* 4H-SiC, Al at the Si position, 4H, hexagonal silicon site, -1 charge state, defect density 1e20 cm⁻³, electron-phonon scattering neglected, isotropic average: HSE06 (partly with r²SCAN force constants) + T-matrix and Boltzmann transport (remark: the same calculation in r2SCAN missed its lab check on dopants that give free carriers; the defect's scattering is probably a little low) k_L (T = 200 K) 860 W/(m K), k_L (T = 400 K) 273 W/(m K), k_L (T = 600 K) 162 W/(m K)
* diamond cubic Si in #227, substitutional In impurity, -1 charge state, 1 × 10²⁰ defects per cm³, excluding phonon scattering by free carriers: r²SCAN + T-matrix and Boltzmann transport (remark: this method missed its lab check on dopants that give free carriers) k_L (T = 200 K) 102 W/(m K), k_L (T = 400 K) 58.1 W/(m K), k_L (T = 600 K) 41.6 W/(m K)
* wurtzite GaN in P63mc, Br on N's site, charge +2, no free-carrier scattering, 1e20 defects/cm³, averaged over directions: r²SCAN + T-matrix and Boltzmann transport (remark: this method missed its lab check on dopants that give free carriers; the defect's scattering is probably a little low) k_L (T = 200 K) 145 W/(m K), k_L (T = 400 K) 77.0 W/(m K), k_L (T = 600 K) 56.1 W/(m K)
* zincblende GeSi, Cu in an interstitial position, modeled as ordered, q = +1 defects at 1E20/cm³, no phonon scattering by electrons or holes: PBEsol (partly with r²SCAN force constants) + T-matrix and Boltzmann transport (remark: the same calculation in r2SCAN missed its lab check on dopants that give free carriers; the real, disordered material conducts heat much less well) k_L (T = 200 K) 60.2 W/(m K), k_L (T = 400 K) 34.4 W/(m K), k_L (T = 600 K) 25.1 W/(m K)
* α-Ga2O3 in R-3c, Ti on Ga's site, charge +1, no free-carrier scattering, 1e20 defects/cm³, averaged over directions: HSE06 (partly with r²SCAN force constants) + T-matrix and Boltzmann transport (remark: the same calculation in r2SCAN missed its lab check on dopants that give free carriers; the defect's scattering is probably a little low) k_L (T = 200 K) 23.7 W/(m K), k_L (T = 400 K) 10.3 W/(m K), k_L (T = 600 K) 6.80 W/(m K)
* 2H-AlN, Na at the Al position, q = -2, defect density 1×10²⁰ cm⁻³, without phonon-carrier scattering, orientational average: PBEsol (partly with r²SCAN force constants) + T-matrix and Boltzmann transport (remark: the same calculation in r2SCAN missed its lab check on dopants that give free carriers; the defect's scattering is probably a little low) k_L (T = 200 K) 244 W/(m K), k_L (T = 400 K) 121 W/(m K), k_L (T = 600 K) 83.3 W/(m K)
* cubic diamond (C), substitutional H impurity, Q = -1 e, N_unpaired = 2, off-site relaxation of H, free-carrier scattering omitted, N_defect = 1 x 10^20 cm^-3: PBEsol (partly with r²SCAN force constants) + T-matrix and Boltzmann transport (remark: the same calculation in r2SCAN missed its lab check on dopants that give free carriers; leaves out scattering by the defect's spin or reorientation; from a small supercell, whose images affect the defect strongly) k_L (T = 200 K) 1630 W/(m K), k_L (T = 400 K) 617 W/(m K), k_L (T = 600 K) 477 W/(m K)
* cubic BAs, P at the B position, +2 charge state, 1 × 10²⁰ defects per cm³, excluding phonon scattering by free carriers: r²SCAN + T-matrix and Boltzmann transport (remark: this method missed its lab check on dopants that give free carriers) k_L (T = 200 K) 384 W/(m K), k_L (T = 400 K) 239 W/(m K), k_L (T = 600 K) 175 W/(m K)
* α-Al2O3 in R-3c, Be on Al's site, charge -1, Be relaxed off the site, no free-carrier scattering, 1e20 defects/cm³, averaged over directions: HSE06 (partly with r²SCAN force constants) + T-matrix and Boltzmann transport (remark: the same calculation in r2SCAN missed its lab check on dopants that give free carriers; the defect's scattering is probably a little low) k_L (T = 200 K) 58.7 W/(m K), k_L (T = 400 K) 23.3 W/(m K), k_L (T = 600 K) 15.3 W/(m K)
* GaInZnO4 in #160, Mg at the In position, ordered cell, q = -1, no phonon-electron scattering, n_def = 1e20 cm⁻³, isotropic average: HSE06 (partly with r²SCAN force constants) + T-matrix and Boltzmann transport (remark: the same calculation in r2SCAN missed its lab check on dopants that give free carriers; the defect's scattering is probably a little low; the real, disordered material conducts heat much less well) k_L (T = 200 K) 39.1 W/(m K), k_L (T = 400 K) 16.7 W/(m K), k_L (T = 600 K) 10.6 W/(m K)
* c-BN, F at the N position, net charge +1, 1 unpaired e⁻, 1E20 defects/cc, free-carrier scattering omitted: HSE06 (partly with r²SCAN force constants) + T-matrix and Boltzmann transport (remark: the same calculation in r2SCAN missed its lab check on dopants that give free carriers; the defect's scattering is probably a little low; leaves out scattering by the defect's spin or reorientation; from a small supercell, whose images affect the defect strongly; rough, as an atom is too loosely held to be harmonic; rough, as its distortion may be an artifact of one k-point) k_L (T = 200 K) 335 W/(m K), k_L (T = 400 K) 306 W/(m K), k_L (T = 600 K) 269 W/(m K)
* MgO in Fm-3m, Al on Mg's site, charge +1, no free-carrier scattering, 1e20 defects/cm³: r²SCAN + T-matrix and Boltzmann transport (remark: this method missed its lab check on dopants that give free carriers; the defect's scattering is probably a little low) k_L (T = 200 K) 79.6 W/(m K), k_L (T = 400 K) 36.4 W/(m K), k_L (T = 600 K) 23.0 W/(m K)